DFT results

* LaPbO2Br (space group I4mm), +2% (001) biaxial strain: MACE-MPA-0 (machine-learned potential) energy relative to the unstrained cell 6.672 meV/atom, mean in-plane stress, positive in tension 2.291 GPa